PBE+D3(BJ) predicts that TaReSe3Te (P3m1) (under an applied pressure of 1.5 GPa) has an average DOS within approximately ±0.2 eV of the Fermi level of 0.837 states/eV per atom and a DOS spin polarization near E_F of 3.97 %.